Calculated properties

alpha-Al₂O₃ [R3̄c], N-N pair (N(O)–N(O)), charge +2, spin 1, about C1 symmetry, nucleus: Al with 5 O at 1.85 to 1.97 Å and 1 N at 2.01 Å, 2.79 Å from the atom with the most spin | DD-PBE0 on HSE06 geometries (remark: the isotropic part lacks core polarization) | isotropic ²⁷Al hyperfine coupling a: 27.4 MHz | axial ²⁷Al hyperfine coupling b (A∥ = a + 2b): 4.14 MHz
wurtzite AlN [P6₃mc], P on the N site (P(N)), charge +3, spin 1/2, about C1 symmetry, nucleus: Al with 3 N at 1.83 to 1.86 Å and 1 P at 2.49 Å, 2.49 Å from the atom with the most spin | r²SCAN on HSE06 geometries (remark: a lower, rearranged state exists; the isotropic part lacks core polarization) | isotropic ²⁷Al hyperfine coupling a: 2.87 MHz | axial ²⁷Al hyperfine coupling b (A∥ = a + 2b): 6.16 MHz